Computed values

1. amorphous Ga-Zn oxide (Ga:Zn = 2:1), O atom (bonded to 2 Ga and 1 Zn at 1.80 to 1.93 Å), defect-free, quenched sample 4: LAK on r2SCAN geometries (remark: such values missed their lab check; a learned potential made the glass) nuclear quadrupole coupling constant C_Q of ¹⁷O 4.82 MHz
2. amorphous indium gallium zinc oxide with an atomic ratio of In:Ga:Zn = 1:1:4, O atom (bonded to 1 In, 1 Ga and 2 Zn; 3.47 Å from the defect) at an O vacancy with one H 4.2 Å away (charge -1; as H on metal; the missing O was bonded to 4 Zn; the metals nearest to the vacant site are Zn at 1.5 Å, Zn at 1.7 Å, In at 2.1 Å, Zn at 2.7 Å and Zn at 3.3 Å): HSE06 on r2SCAN geometries (remark: such values missed their lab check; a learned potential made the glass; it may ionize in a larger cell; metals trap two of the electrons, and in HSE06 such forms are almost never as stable as charge +1) nuclear quadrupole coupling constant C_Q of ¹⁷O 2.56 MHz
3. amorphous indium gallium zinc oxide with an atomic ratio of In:Ga:Zn = 2:1:3, O atom (bonded to 3 In and 1 Zn; 3.37 Å from the defect) at an O vacancy (charge +2; the missing O was bonded to 2 In and 1 Zn; nearest metals In at 2.3 Å, In at 2.5 Å, Zn at 2.8 Å, Ga at 2.9 Å and Ga at 3.0 Å): HSE06 on r2SCAN geometries (remark: such values missed their lab check; a learned potential made the glass) nuclear quadrupole coupling constant C_Q of ¹⁷O -3.33 MHz
4. gallium zinc oxide (amorphous, 1 Ga per 5 Zn), O atom (bonded to 4 Zn; to 5 Zn without the defect; 3.18 Å from the defect) at an O vacancy holding one H (charge +1; as H on metal; the missing O was bonded to 1 Ga and 2 Zn; nearest metals Zn at 1.7 Å, Zn at 1.9 Å, Ga at 2.4 Å, Zn at 2.8 Å and Zn at 2.8 Å): DFT-r2SCAN (remark: such values missed their lab check; a learned potential made the glass) nuclear quadrupole coupling constant C_Q of ¹⁷O 4.40 MHz, quadrupolar asymmetry parameter η_Q 0.71
5. amorphous Ga₂O₃ (a-Ga₂O₃), O atom (bonded to 3 Ga; 2.55 Å from the defect) at interstitial H (charge -1; as H on metal; nearest metals Ga at 1.6 Å, Ga at 1.9 Å, Ga at 2.9 Å, Ga at 3.0 Å and Ga at 3.4 Å): HSE06 on r2SCAN geometries (remark: such values missed their lab check; a learned potential made the glass; usually not the lowest form at this charge; includes a lasting rearrangement of the glass) nuclear quadrupole coupling constant C_Q of ¹⁷O 5.72 MHz
6. indium zinc oxide (amorphous, 1 In per 3 Zn), O atom (bonded to 1 In and 3 Zn at 1.95 to 2.12 Å) (the higher in coupling of 2 such), pristine, quenched model 6: LAK on r2SCAN geometries (remark: such values missed their lab check; a learned potential made the glass) nuclear quadrupole coupling constant C_Q of ¹⁷O 3.00 MHz
7. indium gallium oxide (amorphous, 1 In per 5 Ga), O atom (bonded to 3 Ga; 2.75 Å from the defect) at interstitial H (charge -1; as H on metal; nearest metals Ga at 1.5 Å, Ga at 2.2 Å, Ga at 2.6 Å, Ga at 3.2 Å and Ga at 3.3 Å): DFT-r2SCAN (remark: such values missed their lab check; a learned potential made the glass; usually not the lowest form at this charge) nuclear quadrupole coupling constant C_Q of ¹⁷O 2.91 MHz, quadrupolar asymmetry parameter η_Q 0.50
8. gallium zinc oxide (amorphous, 1 Ga per 1 Zn), O atom (bonded to 1 Ga and 2 Zn; 3.98 Å from the defect) at an O vacancy (charge 0; the missing O was bonded to 2 Ga and 1 Zn; nearest metals Ga at 1.5 Å, Ga at 1.7 Å, Ga at 3.5 Å, Ga at 3.6 Å and Zn at 3.6 Å): DFT-r2SCAN (remark: such values missed their lab check; a learned potential made the glass; includes a lasting rearrangement of the glass) nuclear quadrupole coupling constant C_Q of ¹⁷O 5.28 MHz, quadrupolar asymmetry parameter η_Q 0.57
9. amorphous indium gallium zinc oxide with an atomic ratio of In:Ga:Zn = 3:1:1, O atom (bonded to 3 In; 2.90 Å from the defect) (the lower in coupling of 2 such) at interstitial H (charge -1; as H on metal; nearest metals In at 1.8 Å, In at 2.2 Å, In at 2.8 Å, Ga at 3.6 Å and In at 3.6 Å): HSE06 on r2SCAN geometries (remark: such values missed their lab check; a learned potential made the glass; the structure isn't a minimum in HSE06; usually not the lowest form at this charge; includes a lasting rearrangement of the glass) nuclear quadrupole coupling constant C_Q of ¹⁷O 4.63 MHz
10. amorphous In-Ga-Zn oxide (In:Ga:Zn = 10:1:1), O atom (bonded to 3 In and 1 Ga; 2.92 Å from the defect) at an O vacancy with one H 3.1 Å away (charge -1; as H on metal; the missing O was bonded to 4 In; the metals nearest to the vacant site are In at 1.7 Å, In at 1.9 Å, In at 2.2 Å, In at 3.1 Å and In at 3.7 Å): LAK on r2SCAN geometries (remark: such values missed their lab check; a learned potential made the glass; it may ionize in a larger cell; metals trap two of the electrons, and in HSE06 such forms are almost never as stable as charge +1) nuclear quadrupole coupling constant C_Q of ¹⁷O 2.69 MHz
11. amorphous In-Ga-Zn oxide (In:Ga:Zn = 3:2:1), O atom (bonded to 2 In, 1 Ga and 1 Zn; 3.42 Å from the defect) at an O vacancy (charge 0; the missing O was bonded to 2 In, 1 Ga and 1 Zn; nearest metals In at 1.7 Å, Ga at 1.8 Å, Zn at 2.2 Å, In at 2.4 Å and In at 3.4 Å): DFT-r2SCAN (remark: such values missed their lab check; a learned potential made the glass) nuclear quadrupole coupling constant C_Q of ¹⁷O 1.52 MHz, quadrupolar asymmetry parameter η_Q 0.73
12. amorphous indium gallium zinc oxide with an atomic ratio of In:Ga:Zn = 1:2:1, O atom (bonded to 3 Ga; 2.92 Å from the defect) at an O vacancy with one H 3.3 Å away (charge -1; as H on metal; the missing O was bonded to 2 Ga and 1 Zn; the metals nearest to the vacant site are In at 1.5 Å, Ga at 1.8 Å, Zn at 2.1 Å, In at 3.2 Å and Ga at 3.3 Å): HSE06 on r2SCAN geometries (remark: such values missed their lab check; a learned potential made the glass; metals trap two of the electrons, and in HSE06 such forms are almost never as stable as charge +1) nuclear quadrupole coupling constant C_Q of ¹⁷O 6.48 MHz
13. amorphous indium gallium zinc oxide with an atomic ratio of In:Ga:Zn = 2:3:1, O atom (bonded to 1 In, 2 Ga and 1 Zn; 3.55 Å from the defect) at interstitial H (charge +1; as a hydroxyl; nearest metals Ga at 2.3 Å, Zn at 2.5 Å, In at 2.6 Å, Ga at 3.0 Å and In at 3.2 Å): HSE06 on r2SCAN geometries (remark: such values missed their lab check; a learned potential made the glass) nuclear quadrupole coupling constant C_Q of ¹⁷O 3.87 MHz
14. indium zinc oxide (amorphous, 1 In per 2 Zn), O atom (bonded to 2 In and 2 Zn; 3.54 Å from the defect) at interstitial H (charge -1; as a hydroxyl; nearest metals Zn at 2.3 Å, Zn at 2.5 Å, In at 2.6 Å, In at 2.6 Å and In at 2.8 Å): HSE06 on r2SCAN geometries (remark: such values missed their lab check; a learned potential made the glass; it may ionize in a larger cell; metals trap two of the electrons, and in HSE06 such forms are almost never as stable as charge +1; includes a lasting rearrangement of the glass) nuclear quadrupole coupling constant C_Q of ¹⁷O 3.36 MHz
15. amorphous In-Ga-Zn oxide (In:Ga:Zn = 1:3:2), O atom (bonded to 3 Ga; 1.80 Å from the defect) at an O vacancy (charge 0; the missing O was bonded to 3 Ga; nearest metals Ga at 1.6 Å, Ga at 2.5 Å, Zn at 2.6 Å, Ga at 2.6 Å and Ga at 3.3 Å): HSE06 on r2SCAN geometries (remark: such values missed their lab check; a learned potential made the glass) nuclear quadrupole coupling constant C_Q of ¹⁷O 5.62 MHz
16. amorphous In-Ga-Zn oxide (In:Ga:Zn = 4:1:1), O atom (bonded to 2 In and 1 Ga; 3.57 Å from the defect) at an O vacancy (charge +2; the missing O was bonded to 2 In, 1 Ga and 1 Zn; nearest metals Zn at 2.2 Å, Ga at 2.3 Å, In at 2.5 Å, In at 2.5 Å and Ga at 3.2 Å): LAK on r2SCAN geometries (remark: such values missed their lab check; a learned potential made the glass; includes a lasting rearrangement of the glass) nuclear quadrupole coupling constant C_Q of ¹⁷O 4.96 MHz
17. amorphous indium gallium zinc oxide with an atomic ratio of In:Ga:Zn = 2:1:2, O atom (bonded to 1 In, 1 Ga and 2 Zn at 1.89 to 2.36 Å), pristine, quenched model 5: LAK on r2SCAN geometries (remark: such values missed their lab check; a learned potential made the glass) nuclear quadrupole coupling constant C_Q of ¹⁷O 2.77 MHz
18. gallium zinc oxide (amorphous, 1 Ga per 2 Zn), O atom (bonded to 4 Zn; 2.97 Å from the defect) at interstitial H (charge -1; as H on metal; nearest metals Zn at 1.6 Å, Zn at 1.7 Å, Ga at 2.7 Å, Zn at 3.0 Å and Ga at 3.5 Å): HSE06 on r2SCAN geometries (remark: such values missed their lab check; a learned potential made the glass; usually not the lowest form at this charge; includes a lasting rearrangement of the glass) nuclear quadrupole coupling constant C_Q of ¹⁷O -1.93 MHz
19. amorphous In-Ga-Zn oxide (In:Ga:Zn = 1:4:1), O atom (bonded to 2 In and 2 Ga; 3.51 Å from the defect) at an O vacancy (charge 0; the missing O was bonded to 1 In, 1 Ga and 2 Zn; nearest metals Zn at 1.7 Å, In at 1.7 Å, Zn at 1.8 Å, Ga at 2.4 Å and Ga at 3.6 Å): LAK on r2SCAN geometries (remark: such values missed their lab check; a learned potential made the glass) nuclear quadrupole coupling constant C_Q of ¹⁷O -2.91 MHz
20. indium zinc oxide (amorphous, 2 In per 1 Zn), O atom (bonded to 3 In; 2.93 Å from the defect) at interstitial H (charge -1; as a hydroxyl; nearest metals Zn at 2.1 Å, Zn at 2.4 Å, In at 2.7 Å, In at 2.8 Å and In at 2.9 Å): DFT-r2SCAN (remark: such values missed their lab check; a learned potential made the glass; it may ionize in a larger cell; metals trap two of the electrons, and in HSE06 such forms are almost never as stable as charge +1) nuclear quadrupole coupling constant C_Q of ¹⁷O -1.92 MHz, quadrupolar asymmetry parameter η_Q 0.89
21. amorphous indium gallium zinc oxide with an atomic ratio of In:Ga:Zn = 5:1:6, O atom (bonded to 2 In and 2 Zn; 2.85 Å from the defect) at interstitial H (charge -1; as H on metal; nearest metals In at 1.8 Å, Ga at 2.2 Å, Zn at 2.6 Å, Zn at 2.7 Å and Ga at 2.9 Å): HSE06 on r2SCAN geometries (remark: such values missed their lab check; a learned potential made the glass; usually not the lowest form at this charge) nuclear quadrupole coupling constant C_Q of ¹⁷O -3.05 MHz
22. amorphous In₂O₃ (a-In₂O₃), O atom (bonded to 4 In at 2.15 to 2.24 Å), pristine, quenched model 6: LAK on r2SCAN geometries (remark: such values missed their lab check; a learned potential made the glass; the sign means little, as η is near 1) nuclear quadrupole coupling constant C_Q of ¹⁷O -1.78 MHz
23. indium gallium oxide (amorphous, 3 In per 1 Ga), O atom (neighbours In at 2.11 Å (which has 5 O), In at 2.23 Å (5 O), In at 2.25 Å (6 O), In at 2.30 Å (6 O); 3.38 Å from the defect) at an O vacancy holding one H (charge +1; as H on metal; the missing O was bonded to 4 In; nearest metals In at 2.2 Å, In at 2.3 Å, In at 2.3 Å, In at 2.4 Å and In at 3.6 Å): LAK on r2SCAN geometries (remark: such values missed their lab check; a learned potential made the glass) nuclear quadrupole coupling constant C_Q of ¹⁷O -2.05 MHz, quadrupolar asymmetry parameter η_Q 0.61
24. amorphous indium gallium zinc oxide with an atomic ratio of In:Ga:Zn = 3:1:2, O atom (bonded to 2 In and 2 Zn; 3.45 Å from the defect) at interstitial H (charge -1; as a hydroxyl; nearest metals Ga at 2.6 Å, In at 2.7 Å, In at 2.7 Å, Zn at 2.8 Å and Zn at 2.8 Å): LAK on r2SCAN geometries (remark: such values missed their lab check; a learned potential made the glass; metals trap two of the electrons, and in HSE06 such forms are almost never as stable as charge +1; includes a lasting rearrangement of the glass; the sign means little, as η is near 1) nuclear quadrupole coupling constant C_Q of ¹⁷O -2.80 MHz